Simulation summary

With r2SCAN+rVV10, we obtain for AgInS2 (space group Pna21) a magnetic moment of 0.0 μB per atom.
With HSE06+D3, we obtain for TiGeBr6 (space group C2) a magnetic moment of 0.0 μB per atom.
With HSEsol, we obtain for Cs2InH3 (space group P-3m1) a magnetic moment of 0.0 μB per atom.
Calculations on HPO3 (space group C222_1) with r2SCAN+D4 yield a magnetic moment of 0.0 μB per atom.
With r²SCAN, we obtain for CsTiBr3 (space group P6_3/mmc) a magnetic moment of 0.0 μB per atom.
With r2SCAN+U, we obtain for beta-Co2As2O7 (space group C2/m) a magnetic moment of 0.0 μB per atom.
With r2SCAN+rVV10, we obtain for BaBiO2I (space group C2/m) a magnetic moment of 0.0 μB per atom.
With PBEsol, we obtain for TiVCo2 (space group P3m1) a magnetic moment of 0.0 μB per atom.